{"compound": "Sr₄Mg₅La (110) surface", "space_group": "P4/mmm, #123", "system": "5.7 Å thin film", "method": "HSE12s", "density of states within about 0.2 eV of the Fermi level [states/eV per atom]": 0.845}
{"compound": "GaAl₅ (112̄0) surface", "space_group": "P6̄m2, #187", "system": "7.1 Å thin film", "method": "GGA-PBEsol", "surface energy [J/m²]": 1.06}
{"compound": "Sc₄TiSb₅", "system": "(001) thin film, roughly 14 Å in thickness, a {100} face of the cubic parent, outermost scandium substituted with yttrium", "method": "LDA", "density of states within about 0.2 eV of the Fermi level [states/eV per atom]": 0.414}
{"compound": "K₂IrO₄ (001) surface", "space_group": "C2/m, #12", "system": "5.8 Å thin film", "method": "r²SCAN", "remark": "doubtful: the gap is so narrow that the bands may be crossed or inverted", "calculated band gap [eV]": 0.05}
{"compound": "LiBeSb", "space_group": "Cmc2₁, #36", "method": "HLE16", "calculated widest gap near the Fermi level [eV]": 1.256, "calculated gap between filled and empty levels [eV]": 1.256}
{"compound": "CaRuRhAs₂", "space_group": "I4̄m2, #119", "method": "PET-OMAD-S (machine-learned potential)", "remark": "doubtful: it relaxed to a cell whose proportions differ from the given one's by over 8%", "energy of formation [eV per atom]": -0.72}
{"compound": "LaCu₅", "space_group": "F4̄3m, #216", "system": "neutral copper monovacancy (V(Cu)) (16-fold site), 24-atom supercell", "method": "r²SCAN", "mean outward shift of the defect site's first shell of neighbours [Å]": 0.035, "largest shift of a host atom [Å]": 0.067}
{"compound": "WS₂O", "space_group": "Cmme, #67", "method": "vdW-DF3-opt1", "bulk modulus [GPa]": 45}
{"compound": "Sr2PbS3", "space_group": "C2/c", "method": "HSE", "median energy of the optical transitions [eV]": 5.471}
{"compound": "Ba₂ZnIn", "space_group": "Fm3̄m, #225", "method": "GGA-PBEsol", "energy of formation [eV per atom]": -0.28}
{"compound": "CaCu2GeSe4", "space_group": "I-42m", "system": "(100) surface, 12.2 Å film", "method": "HSE12s", "ionization potential [eV]": 5.71}
{"compound": "6H-ZnS", "space_group": "P63mc", "system": "As substituting for Zn (site 2 of 3), 1 in 24", "method": "r2SCAN+D3(BJ)-ATM", "substitution energy [eV]": 4.28}
{"compound": "AgCrP₂S₆", "space_group": "P2/c, #13", "system": "mercury incorporated on the silver sublattice (Hg(Ag)), 1/4 substitution", "method": "LDA", "remark": "not the ground state", "net spin moment of the cell [μB]": 11, "largest spin moment on one atom [μB]": 3.006}
{"compound": "Hf6PtSe2", "space_group": "P-62m", "method": "r²SCAN", "volume [Å³ per atom]": 19.5}
{"compound": "IrCuIn₄", "space_group": "Fmmm, #69", "system": "neutral indium antisite on the iridium site (In(Ir)), 24-atom supercell", "method": "r²SCAN", "density of states within about 0.4 eV of the Fermi level [states/eV per atom]": 0.429}
{"compound": "Al₃B₂P₄As", "space_group": "Cm, #8", "system": "silicon incorporated on the aluminum sublattice (Si(Al)) (next to 1 As and 3 P), 1/21 substitution", "method": "TM", "calculated widest gap near the Fermi level [eV]": 0.655, "calculated gap between filled and empty levels [eV]": 0.000}
{"compound": "Ag₂Zn₈Ga (001) surface", "space_group": "C2/m, #12", "system": "12.7 Å thin film", "method": "PET-OMAD-S (machine-learned potential)", "surface energy [J/m²]": 1.10}
{"compound": "AsSeCl", "system": "neutral chlorine monovacancy (V(Cl)) in a sheet, 36-atom supercell", "method": "HSE", "remark": "doubtful", "net spin moment of the cell [μB]": 1}
{"compound": "CdGe₂O₅", "space_group": "P1̄, #2", "method": "HSE", "volume [Å³ per atom]": 11.3}
{"compound": "Sc6ZnGeN8", "space_group": "P-42m", "system": "C substituting for N (next to 1 Ge and 3 Sc), 1 in 16", "method": "HSE", "calculated widest gap near the Fermi level [eV]": 1.714, "calculated gap between filled and empty levels [eV]": 1.714, "net spin moment of the cell [μB]": 1, "largest spin moment on one atom [μB]": 0.495}
{"compound": "V11Mo", "space_group": "Immm", "system": "(001) surface, 6.3 Å film", "method": "GGA-PBEsol", "density of states within about 0.2 eV of the Fermi level [states/eV per atom]": 1.575}
{"compound": "MnCoPt₂Ni₂ (110) surface", "space_group": "P2/m, #10", "system": "13.7 Å thin film", "method": "HSE", "remark": "doubtful: it includes the strain energy of another functional's geometry", "surface energy [J/m²]": 1.71}
{"compound": "NbAu2Zn3", "space_group": "P4/mmm", "system": "(101) surface, 5.5 Å film", "method": "SOGGA", "remark": "doubtful: it includes the strain energy of another functional's geometry", "surface energy [J/m²]": 1.57}
{"compound": "Ba₄Mg₂RhCu", "space_group": "P6̄m2, #187", "system": "neutral rhodium antisite on the magnesium site (Rh(Mg)) (next to 3 Cu), 32-atom supercell", "method": "r²SCAN", "density of states within about 0.4 eV of the Fermi level [states/eV per atom]": 0.755}